First-principles data

cubic Ca3 Cu4 Ga4 (I-43m), copper-site zinc, 1/16 substitution by DFT (r2SCAN) => density of states within about 0.4 eV of the Fermi level 0.407 states/eV per atom
MnAu14Ge (Amm2), neutral Mn-on-Au antisite (site 6 of 7), 32-atom cell by hybrid DFT (HSE06) => density of states within about 0.4 eV of the Fermi level 0.287 states/eV per atom, spin polarisation near the Fermi level 0.19 %, net spin moment of the cell 13.27 μB, largest spin moment on one atom 4.593 μB
HfNb2Zr3GeSi2 (Amm2) by DFT-PBEsol => density of states within about 0.4 eV of the Fermi level 0.535 states/eV per atom, highest zone-centre vibration of the computed cell 385.0 cm⁻¹
rhombohedral Ba2 Ga2 Sr1 Zn2 (R-3m) by MS1 => density of states within about 0.4 eV of the Fermi level 0.801 states/eV per atom
TaV2 (P63/mmc) by hybrid DFT (HSE06) => density of states within about 0.4 eV of the Fermi level 0.687 states/eV per atom
MgCu2-type LaAl2 by optB88-vdW => density of states within about 0.4 eV of the Fermi level 0.632 states/eV per atom
Y3Mn2Ge7 (P2/m), neutral Ge-on-Mn antisite, 24-atom cell by DFT-PBEsol => density of states within about 0.4 eV of the Fermi level 0.576 states/eV per atom
monoclinic Bi2 Sb3 Te1 Y6 (C2/m) by r2SCAN+D3(BJ)-ATM => density of states within about 0.4 eV of the Fermi level 0.210 states/eV per atom
tetragonal Bi5 Pt1 Sr8 (I-4), neutral platinum on the bismuth site (site 1 of 2), 28 atoms per supercell by OFR2 => density of states within about 0.4 eV of the Fermi level 0.503 states/eV per atom
rhombohedral As1 C1 Ti2 (R-3m) by DFT (r2SCAN) => density of states within about 0.4 eV of the Fermi level 0.541 states/eV per atom
cubic Ni1 Y2 Zn1 (Fm-3m), nickel-site copper, 25% Cu-doped by TPSS => density of states within about 0.4 eV of the Fermi level 0.787 states/eV per atom
ScAg3Zn2 (P63/mmc) by r2SCAN+SOC => density of states within about 0.4 eV of the Fermi level 0.481 states/eV per atom
rhombohedral Ti2 V2 W3 (R-3m), neutral vacant titanium site, 28 atoms per supercell by hybrid DFT (HSE06) => density of states within about 0.4 eV of the Fermi level 0.888 states/eV per atom
rhombohedral Co3 Pt1 Sc2 (R-3m), cobalt-site zinc, 8.33% Zn-doped by DFT (r2SCAN) => density of states within about 0.4 eV of the Fermi level 0.661 states/eV per atom, spin polarisation near the Fermi level -32.59 %, net spin moment of the cell 11.41 μB, largest spin moment on one atom 1.539 μB
monoclinic La1 O1 Se2 V1 (C2/m) by DFT (r2SCAN) (remark: doubtful) => density of states within about 0.4 eV of the Fermi level 0.247 states/eV per atom
FeB-type TiSi by r2SCAN+D3(BJ)-ATM => density of states within about 0.4 eV of the Fermi level 0.364 states/eV per atom